First-principles data

When AlPd2Y (P6_3/mmc) (r2SCAN structure) is calculated with GGA-PBEsol, the v_F (Fermi-surface average) is 6.01 ×10⁵ m/s.

We ran r²SCAN+rVV10 on Ta(NtBu)(NEt2)3 adsorbed on Si(100)-(2×1), with one OH and one H on each dimer, and every OH on the same side of the row (coverage 0.42 per nm², intact) (remark: at best metastable, as a reacted form is lower in r2SCAN+rVV10) and found that its distortion energy of the surface on adsorption is 0.26 eV, its molecular deformation energy on adsorption is 0.13 eV, its ΔE_int of the deformed adsorbate and slab is -1.46 eV and its E_c^nl contribution to E_ads is -0.80 eV.

We ran r²SCAN+rVV10 on tetraisopropoxohafnium adsorbed on a full inhibitor layer of aniline (bound by aniline → C6H6N* + ½ H2; 1.9 per nm²) on clean ruthenium (0001) surface (1.57 nm² cell) and found that its closest approach of the molecule's O to any surface Ru atom is 2.28 Å, its shortest Hf–N distance between the molecule and an inhibitor (Hf in the molecule, N in the inhibitor) is 2.23 Å, its z-position of the precursor Hf relative to the top heavy atom of the undisturbed layer is 1.2 Å and its adsorbate net charge from Bader analysis is -0.05 e.

We ran HSE06 on F on O's site in amorphous In-Ga oxide (In:Ga = 1:2) (at an O site originally bonded to Ga at 1.88 Å, Ga at 1.91 Å, Ga at 1.95 Å, Fermi level at the conduction band minimum, against ½F2 and ½O2) (remark: a learned potential made the glass; not checked against measurements; one site in one model) and found that its formation energy at charge +1 is -0.44 eV and its formation energy at charge -1 is 1.17 eV.

We ran RPBE on a H interstitial next to substitutional C (H_i–C_Ge) in diamond-cubic Ge (Fd-3m) (at the measured lattice, charge -1, C3v symmetry, local vibrational mode: the 3rd highest of 4, 2-fold degenerate) and found that its harmonic vibrational frequency (64-site supercell, single k-point) is 582 1/cm.

We ran PBEsol on rescaled r²SCAN geometries on the H–vacancy complex in Al (Fm-3m) (H next to 3 Al) and found that its ZPE-uncorrected E_bind(H_i–vacancy) with attraction taken as positive is 0.39 eV and its zero-point-corrected vacancy binding energy E_bind of interstitial H (ZPE from r2SCAN, positive when binding is favorable) is 0.40 eV.

When a missing N atom next to B on the Si site (VN–BSi) in beta-Si3N4 (charge +1, spin 1/2, on the N site with 3 Si at a mean 1.73 Å, about Cs symmetry, nucleus: N with 3 Si at 1.73 to 1.75 Å, 3.36 Å from the atom with the most spin, mean of 2 alike) is calculated with HSE06 (remark: this charge is never the stable one), the p contribution to the site's PAW-sphere spin magnetisation is 0.010 electrons.

When CH3N(CH3)CH2CHCH2* → N(CH3)2* + CH2CHCH2* on Al-terminated θ-CuAl2(001) is calculated with optB88-vdW//rev-vdW-DF2 (remark: not checked against measurements), the reaction energy for separately adsorbed reactants and products is -0.55 eV.

We ran ωB97M-V//r²SCAN+rVV10 with a CCSD(T) cluster correction on the reaction SiH4(g) + Cl* → H* + SiH3Cl(g) (exchange with a surface group; the two bonds swap partners) at a surface Si atom on Cl-terminated Si0.75Ge0.25(001)-(2×1) at the in-plane lattice parameter of Si (−1.0% strain) (2.36 nm² cell) (remark: not checked against measurements; includes a rearrangement after desorption; one random arrangement of the alloy) and found that its ΔE_des of the gaseous product is 0.09 eV.

We ran scalar-relativistic Hartree-Fock on an isolated neutral Na–Ti atom pair (lowest electronic state found, relative to the separate atoms) (remark: not checked against measurements) and found that its potential energy of interaction with the atoms 0.4 Å apart is 1078.0 eV, its potential energy of interaction with the atoms 0.45 Å apart is 770.7 eV, its potential energy of interaction with the atoms 0.5 Å apart is 560.1 eV, its potential energy of interaction with the atoms 0.6 Å apart is 315.7 eV, its potential energy of interaction with the atoms 0.7 Å apart is 194.4 eV and its potential energy of interaction with the atoms 0.8 Å apart is 129.2 eV.

We ran rev-vdW-DF2//r²SCAN+rVV10 on the reaction Ga* + 3 F* + 2 iPrOH(g) → Ga vacancy + GaF(OiPr)2(g) + 2 HF(g) at a top Ga atom (originally bonded to 3 F and 2 O) on β-Ga2O3(010) slab with a fluorinated surface holding 11.6 F per nm² (1.37 nm² cell) (remark: r2SCAN+rVV10 missed its lab check on which materials etch; the surface is metastable, as it has a lower form) and found that its overall reaction energy per removed atom is 4.31 eV.

We ran PBE0-D3(BJ) on the gas-phase reaction BiMe2(hmds) → BiMe2 + hmds (hmds: bis(trimethylsilyl)amido) and found that its length of the Bi-N bond to the dissociating ligand before dissociation is 2.175 Å, its summed Wiberg-Mayer bond order to the departing ligand is 0.79, its relaxed bond force constant k_relaxed for the bond that dissociates is 203 N/m, its atoms-in-molecules (AIM) charge on the leaving ligand in the reactant is -0.53 e and its unrelaxed electronic dissociation energy is 280 kJ mol⁻¹.

When KNb4O5F (P4/mmm) (r2SCAN structure) is calculated with r²SCAN + SOC + Boltzmann transport with a constant mean free path (remark: the same calculation in r2SCAN missed its lab check; a component's sign depends on the scattering that is assumed; so anisotropic that a polycrystal's value can lie far from the mean), the low-field ordinary Hall constant at 295 K for a field applied along the a direction (positive if hole-like) is -4.69 ×10⁻¹⁰ m³/C, the ordinary weak-field Hall coefficient at 295 K with the field along the c axis (negative for electron-like carriers) is -3.46 ×10⁻¹⁰ m³/C and the directionally averaged low-field Hall coefficient R_0 at T = 295 K is -4.28 ×10⁻¹⁰ m³/C.

We ran r²SCAN on a regular Si-Si bond with added 2 H near the interface of SiO2 on Si(001) (0.2 Å into the amorphous SiO2 from interface 2) (remark: one site in one model; not checked against measurements) and found that its E_b relative to 2 free H atoms (positive if bound), at fixed charge q = 0 is 4.27 eV, its binding energy (positive if bound) relative to 2 free H atoms (Fermi level at the VBM of Si) is 4.27 eV, its binding energy (positive if bound) relative to 2 free H atoms (Fermi level at mid-gap of Si) is 4.27 eV and its binding energy (positive if bound) relative to 2 free H atoms (Fermi level at the CBM of Si) is 4.27 eV.

We ran PBE0-D3(BJ)//ωB97X-D3(BJ) on the gas-phase dissociative ionization e⁻ + TiF3(NMe2) → TiF3⁺ + NMe2 + 2 e⁻ (remark: not checked against measurements) and found that its 0 K thermochemical threshold energy is 12.44 eV.

We ran HSE06-D3(BJ)//r²SCAN+rVV10 on the reaction O-H* + HfCpCl3 → O-HfCl3* + CpH (HfCpCl3 = trichloro(cyclopentadienyl)hafnium) at a full inhibitor layer of bis(dimethylamino)dimethylsilane (bound by SiMe2(NMe2)2 + H* → SiC4H12N* + C2H7N; 1.7 per nm²) on a-HfO2 with a surface OH coverage of 6.7 per nm² (1.19 nm² cell) (remark: not checked against measurements; one patch of a glass that a learned potential made) and found that its transition-state energy referenced to the reactants at infinite separation is 0.64 eV, its activation energy from the adsorbed state is 1.39 eV, its inhibitor-induced shift in transition-state energy (inhibited minus uninhibited surface, each at its best site) is 1.95 eV, its reaction energy to the adsorbed products, relative to the separated reactants is -1.07 eV and its reaction energy from the separated reactants to the separated products is -0.35 eV.